First-principles data

Compound  Symmetry  Theory  Permittivity at 633 nm (ε1)  Permittivity at 633 nm (ε2)
CaScAgSn  F-43m  DFT (r2SCAN)  1.1  13
Mn2TiV  P4/mmm, #123  DFT (r2SCAN)  2.3  19
Sc8C4O  R-3m  DFT (r2SCAN)  2.6  13
NiPd2Zn  I4/mmm  DFT (r2SCAN)  -5.3  29